| formula | symmetry | case | theory | result |
|---|---|---|---|---|
| MoRu4NbC6 | No. 187 | +1.5% uniaxial strain along [0001] | MACE-MPA-0 (machine-learned potential) | volume 10 Å³/atom |
| alpha-vanadium pentoxide | - | +3% biaxial strain in the (100) plane | r2SCAN | longest distance from O to its first shell of neighbours 2.103 Å; strain normal to the (100) plane -1.926 % |